First-principles data

amorphous Ga-Zn-O with Ga:Zn = 1:5, Zn atom (bonded to 4 O; 3.63 Å from the defect) at an O vacancy holding two H (charge 0; as two H on metals; the missing O was bonded to 1 Ga and 3 Zn; nearest metals Ga at 1.6 Å, Zn at 2.1 Å, Zn at 2.2 Å, Zn at 3.0 Å and Zn at 3.5 Å) by HSE06 on r2SCAN geometries (remark: such values missed their lab check; a learned potential made the glass; includes a lasting rearrangement of the glass) -> electric quadrupole interaction constant C_Q(⁶⁷Zn) 25.6 MHz
amorphous In-Ga-Zn-O (In:Ga:Zn = 4:1:1), Zn atom (bonded to 5 O at 1.94 to 2.20 Å), undefected host, quenched structure no. 5 by r2SCAN with semicore states (remark: such values missed their lab check; a learned potential made the glass) -> electric quadrupole interaction constant C_Q(⁶⁷Zn) 19.4 MHz
amorphous In-Ga-Zn oxide (In:Ga:Zn = 3:1:1), Zn atom (bonded to 4 O; 2.29 Å from the defect) at interstitial H (charge +1; as a hydroxyl; nearest metals Zn at 2.3 Å, In at 2.6 Å, In at 2.6 Å, In at 2.6 Å and In at 3.0 Å) by DFT (r2SCAN) (remark: such values missed their lab check; a learned potential made the glass; the structure isn't a minimum in HSE06; includes a lasting rearrangement of the glass) -> electric quadrupole interaction constant C_Q(⁶⁷Zn) 17.3 MHz, quadrupolar asymmetry parameter η_Q 0.72
amorphous In-Zn-O with In:Zn = 1:2, Zn atom (bonded to 4 O at 1.93 to 2.13 Å), undefected host, quenched structure no. 5 by r2SCAN with semicore states (remark: such values missed their lab check; a learned potential made the glass) -> electric quadrupole interaction constant C_Q(⁶⁷Zn) 24.7 MHz
amorphous Ga-Zn oxide (Ga:Zn = 1:2), Zn atom (bonded to 5 O; 3.88 Å from the defect) at an O vacancy holding two H (charge 0; as two H on metals; the missing O was bonded to 2 Ga and 1 Zn; nearest metals Zn at 1.7 Å, Ga at 2.3 Å, Ga at 2.3 Å, Zn at 3.4 Å and Ga at 3.4 Å) by LAK on r2SCAN geometries (remark: such values missed their lab check; a learned potential made the glass; the sign means little, as η is near 1) -> electric quadrupole interaction constant C_Q(⁶⁷Zn) 19.4 MHz
amorphous In-Ga-Zn-O (In:Ga:Zn = 1:3:6), Zn atom (bonded to 4 O at 1.93 to 2.02 Å) (the higher in coupling of 2 such), undefected host, quenched structure no. 5 by LAK on r2SCAN geometries (remark: such values missed their lab check; a learned potential made the glass) -> electric quadrupole interaction constant C_Q(⁶⁷Zn) 26.9 MHz
amorphous In-Zn oxide (In:Zn = 5:1), Zn atom (bonded to 5 O at 1.92 to 2.14 Å), defect-free, quenched sample 7 by r2SCAN with semicore states (remark: such values missed their lab check; a learned potential made the glass; the sign means little, as η is near 1) -> electric quadrupole interaction constant C_Q(⁶⁷Zn) -22.2 MHz
non-crystalline InGaZnO4 formed by cooling at 3 kelvin per picosecond, Zn atom (bonded to 3 O; to 4 O without the defect; 1.52 Å from the defect) at an O vacancy (charge 0; the missing O was bonded to 1 In, 1 Ga and 1 Zn; nearest metals Zn at 1.5 Å, In at 1.6 Å, Ga at 2.6 Å, Ga at 3.3 Å and In at 3.7 Å) by HSE06 on r2SCAN geometries (remark: such values missed their lab check; a learned potential made the glass) -> electric quadrupole interaction constant C_Q(⁶⁷Zn) 26.6 MHz
amorphous In-Ga-Zn-O (In:Ga:Zn = 5:1:6), Zn atom (bonded to 4 O; 3.74 Å from the defect) (the higher in coupling of 2 such) at interstitial H (charge -1; as a hydroxyl; nearest metals Zn at 2.5 Å, Zn at 2.6 Å, Ga at 2.7 Å, In at 2.7 Å and In at 2.8 Å) by LAK on r2SCAN geometries (remark: such values missed their lab check; a learned potential made the glass; it may ionize in a larger cell; metals trap two of the electrons, and in HSE06 such forms are almost never as stable as charge +1; includes a lasting rearrangement of the glass) -> electric quadrupole interaction constant C_Q(⁶⁷Zn) 28.5 MHz
amorphous In-Zn-O with In:Zn = 1:3, Zn atom (bonded to 4 O; 3.11 Å from the defect) at an O vacancy (charge 0; the missing O was bonded to 2 In and 2 Zn; nearest metals Zn at 1.8 Å, In at 2.2 Å, In at 2.2 Å, Zn at 2.4 Å and Zn at 3.1 Å) by HSE06 on r2SCAN geometries (remark: such values missed their lab check; a learned potential made the glass; it may ionize in a larger cell) -> electric quadrupole interaction constant C_Q(⁶⁷Zn) -18.5 MHz
amorphous Ga-Zn-O with Ga:Zn = 5:1, Zn atom (bonded to 5 O; to 4 O without the defect; 3.30 Å from the defect) at interstitial H (charge +1; as a hydroxyl; nearest metals Ga at 2.4 Å, Zn at 2.5 Å, Ga at 3.0 Å, Ga at 3.1 Å and Ga at 3.2 Å) by LAK on r2SCAN geometries (remark: such values missed their lab check; a learned potential made the glass) -> electric quadrupole interaction constant C_Q(⁶⁷Zn) 23.1 MHz
amorphous In-Ga-Zn-O (In:Ga:Zn = 1:1:2), Zn atom (bonded to 4 O; 3.64 Å from the defect) at an O vacancy (charge +2; the missing O was bonded to 4 In; nearest metals In at 2.3 Å, In at 2.4 Å, In at 2.4 Å, Zn at 2.8 Å and In at 3.3 Å) by LAK on r2SCAN geometries (remark: such values missed their lab check; a learned potential made the glass; includes a lasting rearrangement of the glass) -> electric quadrupole interaction constant C_Q(⁶⁷Zn) 26.2 MHz
amorphous In-Ga-Zn-O (In:Ga:Zn = 2:1:3), Zn atom (bonded to 4 O at 1.92 to 2.03 Å), undefected host, quenched structure no. 5 by LAK on r2SCAN geometries (remark: such values missed their lab check; a learned potential made the glass) -> electric quadrupole interaction constant C_Q(⁶⁷Zn) 24.0 MHz
amorphous Ga-Zn oxide (Ga:Zn = 1:1), Zn atom (bonded to 4 O; 2.49 Å from the defect) (the lower in coupling of 2 such) at interstitial H (charge +1; as a hydroxyl; nearest metals Zn at 2.4 Å, Zn at 2.5 Å, Zn at 2.5 Å, Ga at 3.0 Å and Zn at 3.0 Å) by DFT (r2SCAN) (remark: such values missed their lab check; a learned potential made the glass) -> electric quadrupole interaction constant C_Q(⁶⁷Zn) -18.3 MHz, quadrupolar asymmetry parameter η_Q 0.30
amorphous In-Ga-Zn-O (In:Ga:Zn = 2:3:1), Zn atom (neighbours O at 2.05, 2.10, 2.12 and 2.14 Å; H at 1.74 Å; nearest metal Ga at 2.87 Å; 1.74 Å from the defect) at interstitial H (charge -1; as H on metal; nearest metals Zn at 1.7 Å, Zn at 2.0 Å, In at 2.4 Å, In at 2.8 Å and Ga at 3.6 Å) by LAK on r2SCAN geometries (remark: such values missed their lab check; a learned potential made the glass; usually not the lowest form at this charge; includes a lasting rearrangement of the glass) -> electric quadrupole interaction constant C_Q(⁶⁷Zn) 13.1 MHz, quadrupolar asymmetry parameter η_Q 0.59
amorphous In-Zn-O with In:Zn = 1:5, Zn atom (bonded to 5 O; to 4 O without the defect; 3.83 Å from the defect) at an O vacancy (charge +2; the missing O was bonded to 2 In and 2 Zn; nearest metals Zn at 2.3 Å, Zn at 2.4 Å, In at 2.4 Å, In at 2.7 Å and Zn at 2.9 Å) by DFT (r2SCAN) (remark: such values missed their lab check; a learned potential made the glass) -> electric quadrupole interaction constant C_Q(⁶⁷Zn) 21.4 MHz, quadrupolar asymmetry parameter η_Q 0.55
amorphous In-Ga-Zn oxide (In:Ga:Zn = 3:2:1), Zn atom (bonded to 5 O; 3.02 Å from the defect) at an O vacancy holding one H (charge -1; as H on metal; the missing O was bonded to 1 In, 1 Ga and 2 Zn; nearest metals Ga at 1.8 Å, Zn at 1.8 Å, In at 2.4 Å, Zn at 2.4 Å and Ga at 2.6 Å) by LAK on r2SCAN geometries (remark: such values missed their lab check; a learned potential made the glass; it may ionize in a larger cell; metals trap two of the electrons, and in HSE06 such forms are almost never as stable as charge +1) -> electric quadrupole interaction constant C_Q(⁶⁷Zn) -8.6 MHz
amorphous Ga-Zn-O with Ga:Zn = 2:1, Zn atom (bonded to 4 O; 3.50 Å from the defect) at an O vacancy holding one H (charge -1; as H on metal; the missing O was bonded to 2 Ga and 2 Zn; nearest metals Ga at 1.6 Å, Ga at 2.1 Å, Zn at 2.4 Å, Zn at 3.3 Å and Zn at 3.4 Å) by LAK on r2SCAN geometries (remark: such values missed their lab check; a learned potential made the glass; metals trap two of the electrons; includes a lasting rearrangement of the glass; the sign means little, as η is near 1) -> electric quadrupole interaction constant C_Q(⁶⁷Zn) 14.3 MHz
amorphous In-Ga-Zn-O (In:Ga:Zn = 1:2:1), Zn atom (neighbours O at 1.99, 1.99, 2.01 and 2.08 Å; nearest metal Ga at 2.80 Å; 2.92 Å from the defect) at interstitial H (charge +1; as a hydroxyl; nearest metals Ga at 2.5 Å, Ga at 2.5 Å, Zn at 2.9 Å, In at 3.0 Å and In at 4.0 Å) by HSE06 on r2SCAN geometries (remark: such values missed their lab check; a learned potential made the glass; includes a lasting rearrangement of the glass; the sign means little, as η is near 1) -> electric quadrupole interaction constant C_Q(⁶⁷Zn) -20.1 MHz, quadrupolar asymmetry parameter η_Q 0.91
amorphous In-Ga-Zn oxide (In:Ga:Zn = 1:1:4), Zn atom (neighbours O at 1.94, 2.00, 2.09 and 2.20 Å; H at 1.81 Å; nearest metal Zn at 2.82 Å; 1.81 Å from the defect) at interstitial H (charge -1; as H on metal; nearest metals Zn at 1.8 Å, Ga at 1.8 Å, Zn at 2.2 Å, Zn at 2.5 Å and Zn at 2.7 Å) by HSE06 on r2SCAN geometries (remark: such values missed their lab check; a learned potential made the glass; usually not the lowest form at this charge) -> electric quadrupole interaction constant C_Q(⁶⁷Zn) 25.8 MHz, quadrupolar asymmetry parameter η_Q 0.53
amorphous In-Ga-Zn-O (In:Ga:Zn = 1:3:2), Zn atom (bonded to 4 O; 3.09 Å from the defect) at an O vacancy holding one H (charge -1; as H on metal; the missing O was bonded to 2 Ga and 2 Zn; nearest metals Ga at 1.8 Å, Zn at 2.2 Å, Ga at 2.4 Å, Zn at 3.3 Å and Ga at 3.6 Å) by DFT (r2SCAN) (remark: such values missed their lab check; a learned potential made the glass; metals trap two of the electrons, and in HSE06 such forms are almost never as stable as charge +1) -> electric quadrupole interaction constant C_Q(⁶⁷Zn) 22.1 MHz, quadrupolar asymmetry parameter η_Q 0.63
amorphous In-Ga-Zn oxide (In:Ga:Zn = 3:1:2), Zn atom (bonded to 4 O; 3.21 Å from the defect) at interstitial H (charge +1; as a hydroxyl; nearest metals Ga at 2.3 Å, In at 2.7 Å, In at 2.7 Å, In at 2.9 Å and In at 2.9 Å) by DFT (r2SCAN) (remark: such values missed their lab check; a learned potential made the glass; includes a lasting rearrangement of the glass) -> electric quadrupole interaction constant C_Q(⁶⁷Zn) -22.6 MHz, quadrupolar asymmetry parameter η_Q 0.41
amorphous In-Zn-O with In:Zn = 1:1, Zn atom (bonded to 6 O; 3.70 Å from the defect) at an O vacancy holding one H (charge -1; as H on metal; the missing O was bonded to 1 In and 3 Zn; nearest metals Zn at 2.2 Å, Zn at 2.2 Å, Zn at 2.2 Å, In at 2.3 Å and Zn at 2.7 Å) by LAK on r2SCAN geometries (remark: such values missed their lab check; a learned potential made the glass; it may ionize in a larger cell; metals trap two of the electrons, and in HSE06 such forms are almost never as stable as charge +1) -> electric quadrupole interaction constant C_Q(⁶⁷Zn) 9.6 MHz